Crystal; Symmetry; Case; Method; Result
Cu6GaSn; P-6m2; neutral H interstitial, 24-atom cell; WC; DOS within ~0.4 eV of EF 0.284 states/eV per atom
ScTi2TaO8; I-4; -; GGA-PBEsol; harmonic mean of the directional hole effective masses 1.712 m_e